First-principles data

* α-cristobalite SiO₂(101) with a single-silanol density of 4.9 nm⁻², band of the rock of CH3 bonded to Si (mixed with the antisymmetric Si-C stretch of CH3 bonded to Si; the 3rd highest in wavenumber of 3 such; 2 modes per cell) at the reacting site before the step O-SiMe3* + AlMe3 → O-AlMe2* + SiMe4 (earlier: SiMe3(NMe2) binds at O-H and loses NMe2 as HNMe2), 1.6 nm² cell: rev-vdW-DF2 (remark: not checked against measurements; less sure, as it couples to atoms that were held) infrared intensity (per cell, field normal to the surface) 0.4 km/mol